Computed values

Mn₂VTi₃C [Fd-3m, No. 227] was studied in GGA-PBEsol, where its total magnetic moment per atom equals 0.00 μB per atom.
Mo₂Mg₅O₈ [P-3, No. 147] was studied in r²SCAN+U, where its total magnetic moment per atom equals 0.00 μB per atom.
FeAlB [Pmma] was studied in r²SCAN, where its total magnetic moment per atom equals 0.22 μB per atom.
Within r²SCAN+U, CoCuSrF₇ [C2/c, No. 15] is found to have a total magnetic moment per atom of 0.00 μB per atom.
YTiN [C2] was studied in r²SCAN (remark: the magnetic order is undecided), where its total magnetic moment per atom equals 0.09 μB per atom.
Cr₃V₂Si [P2/m, No. 10] was studied in r²SCAN, where its total magnetic moment per atom equals 0.05 μB per atom.
VSc₂CoN₄ [P2₁/c, No. 14] was studied in r²SCAN, where its total magnetic moment per atom equals 0.00 μB per atom.
In₂O₃ [P-4m2, No. 115] was studied in r²SCAN+U, where its total magnetic moment per atom equals 0.00 μB per atom.
Bi3S5 [P1] was studied in r²SCAN+rVV10, where its total magnetic moment per atom equals 0.00 μB per atom.
Li₅PS₄Cl₂ [Amm2, No. 38] was studied in r²SCAN, where its total magnetic moment per atom equals 0.00 μB per atom.
Y2NF3 [P2/c] was studied in r²SCAN, where its total magnetic moment per atom equals 0.00 μB per atom.
Within r²SCAN+U, Ni₂Zn₂O₅ [Cm, No. 8] (remark: the magnetic order is undecided) is found to have a total magnetic moment per atom of 0.14 μB per atom.
Within r²SCAN, PtCr₆ [R-3, No. 148] is found to have a total magnetic moment per atom of 0.00 μB per atom.
Within r²SCAN, Co₃TiB₂ [P6/mmm, No. 191] (remark: the magnetic order is undecided) is found to have a total magnetic moment per atom of 0.00 μB per atom.
Within r²SCAN+rVV10, RhSiSe₃Cl [Cmc2₁, No. 36] is found to have a total magnetic moment per atom of 0.00 μB per atom.
Nb₃Li₂O₃ [Pmma, No. 51] was studied in r²SCAN, where its total magnetic moment per atom equals 0.00 μB per atom.
Within r²SCAN, TcWO₄ [I4₁md, No. 109] (remark: the magnetic order is undecided) is found to have a total magnetic moment per atom of 0.17 μB per atom.
TiMgO₂ [P6₃/mmc, No. 194] was studied in r²SCAN+U, where its total magnetic moment per atom equals 0.00 μB per atom.
V₅As₂Se₄ [Pnnm, No. 58] was studied in r²SCAN+rVV10, where its total magnetic moment per atom equals 0.00 μB per atom.
NiCu₂F₈ [Pbcn, No. 60] was studied in r²SCAN+U, where its total magnetic moment per atom equals 0.00 μB per atom.
Within r²SCAN, Y₂Ca₃Sb₄ [P-1, No. 2] is found to have a total magnetic moment per atom of 0.00 μB per atom.
Fe3In5O12 [P-6m2] was studied in r²SCAN, where its total magnetic moment per atom equals 0.00 μB per atom.
Zn₂MnTi₃N [Fd-3m, No. 227] was studied in GGA-PBEsol, where its total magnetic moment per atom equals 0.26 μB per atom.
P2S7 [P-1] was studied in r²SCAN+rVV10, where its total magnetic moment per atom equals 0.00 μB per atom.
NaLi₄Sc₆Cr₃O₃₆C₁₀ [P-3, No. 147] was studied in r²SCAN (remark: the magnetic order is undecided), where its total magnetic moment per atom equals 0.05 μB per atom.
Within r²SCAN+rVV10, SnNbF6 [P-3] is found to have a total magnetic moment per atom of 0.00 μB per atom.
Within r²SCAN+U, Li2Co(PO4)F [Pnma] is found to have a total magnetic moment per atom of 0.00 μB per atom.
Al₂MoTi₅ [P-4m2, No. 115] was studied in GGA-PBEsol, where its total magnetic moment per atom equals 0.00 μB per atom.
BaO [P4₂/mmc, No. 131] was studied in r²SCAN, where its total magnetic moment per atom equals 0.00 μB per atom.
Cr₃NbTi₂Ge₃ [Amm2, No. 38] was studied in r²SCAN, where its total magnetic moment per atom equals 0.61 μB per atom.
osbornite (TiN) was studied in r²SCAN, where its total magnetic moment per atom equals 0.00 μB per atom.
Within r²SCAN+rVV10, Mo₂SnSe₅ [P2₁/m, No. 11] is found to have a total magnetic moment per atom of 0.00 μB per atom.